DFT results

Calculations on a (11-20)-oriented surface of Sc4Pt2CuZn [R-3m] (4.6 Å film) with MACE-MPA-0 (machine-learned potential) yield a surface formation energy of 1.05 J/m2.